Calculated properties

a Σ5(310) grain boundary in Cu with S for its roomy atom by PET-MAD (a learned potential) => segregation energy per point defect -0.527 eV, E_GB 0.527 J m-2, GB expansion e_GB 1.17 Å